First-principles data

gas-phase dissociative ionization e⁻ + Mg(OEt)2 → Mg(OEt) + OEt⁺ (rearranged) + 2 e⁻ | r2SCAN-D4//ωB97X-D3(BJ) (remark: not checked against measurements) | thermochemical threshold at 0 K: 10.16 eV
SnF⁻ formation by electron attachment to gas-phase SnFCl with loss of a neutral chlorine atom | B2GP-PLYP-D3(BJ)//ωB97X-D3(BJ) (remark: not checked against measurements) | thermochemical threshold at 0 K: 2.97 eV
gas-phase dissociative electron attachment e⁻ + MgEt(OH) → Mg(OH)⁻ + C2H5 | r2SCAN-D4//ωB97X-D3(BJ) (remark: not checked against measurements) | thermochemical threshold at 0 K: 1.09 eV
gas-phase dissociative ionization e⁻ + WCp(CO)2 → W(CO)2⁺ + Cp + 2 e⁻ | ωB97M-V//ωB97X-D3(BJ) (remark: not checked against measurements; a ground state's spin is unsure) | thermochemical threshold at 0 K: 12.15 eV
gas-phase dissociative electron attachment e⁻ + VCp → V + Cp⁻ | PBE0-D3(BJ)//ωB97X-D3(BJ) (remark: not checked against measurements; a ground state's spin is unsure) | thermochemical threshold at 0 K: 2.18 eV
ionizing collision of an electron with a free SnF₂(OH) molecule producing SnF(OH) + F⁺ + 2e | PBE0-D3(BJ)//ωB97X-D3(BJ) (remark: not checked against measurements) | thermochemical threshold at 0 K: 20.11 eV
gas-phase dissociative electron attachment e⁻ + SiMe3(tBu) → SiMe2(tBu)⁻ + CH3 | r2SCAN-D4//ωB97X-D3(BJ) (remark: not checked against measurements) | thermochemical threshold at 0 K: 2.79 eV
gas-phase dissociative ionization e⁻ + Ir(C5Me5)(C2H4)2 → Ir(C5Me5)(C2H4)⁺ + C2H4 + 2 e⁻ | r2SCAN-D4//ωB97X-D3(BJ) (remark: not checked against measurements) | thermochemical threshold at 0 K: 8.09 eV
dissociative electron attachment to gas-phase Ba(OH) giving OH⁻ and Ba | r2SCAN-D4//ωB97X-D3(BJ) (remark: not checked against measurements) | thermochemical threshold at 0 K: 3.18 eV
the gas-phase dissociative electron attachment e⁻ + Sn(NMe2)3 → Sn(NMe2)2 + NMe2⁻ | ωB97M-V//ωB97X-D3(BJ) (remark: not checked against measurements) | thermochemical threshold at 0 K: 0.31 eV
the gas-phase dissociative ionization e⁻ + NiCl(OH) → Ni(OH)⁺ + Cl + 2 e⁻ | r2SCAN-D4//ωB97X-D3(BJ) (remark: not checked against measurements) | thermochemical threshold at 0 K: 12.78 eV
reaction SbCl₂(SH)(g) + e⁻ → SbCl(SH)⁺(g) + Cl⁻(g) + e⁻ | B2GP-PLYP-D3(BJ)//ωB97X-D3(BJ) (remark: not checked against measurements) | thermochemical threshold at 0 K: 7.52 eV